Computed values

compound & space group & case & method & remark & RPBE transition-state energy for O₂ dissociation [eV] \\
\hline
B2 TiOs & Pm-3m & (110) surface & RPBE & on (110), nearest to Ti & -0.02 \\